DFT results

Al<sub>6</sub>Cu<sub>2</sub>Ru in #164, (10-10) slab, 10.5 Å slab
functional: PBEsol
γ<sub>surf</sub>: 1.69 J m-2

V<sub>3</sub>NbSr<sub>5</sub>O<sub>15</sub> in #156
functional: PBEsol
remark: doubtful
harmonic mean of the directional hole effective masses: 1.546 m₀

Ni<sub>5</sub>Co<sub>4</sub>Fe<sub>4</sub> in #87, neutral V<sub>Co</sub>, 26 atoms per supercell, pure elements as reference
functional: r2SCAN
formation energy: 1.82 eV

HfCu<sub>2</sub>P<sub>2</sub> in #164, (10-11) slab, 8.6 Å slab
functional: LDA
remark: doubtful: it includes the strain energy of another functional's geometry
γ<sub>surf</sub>: 1.88 J m-2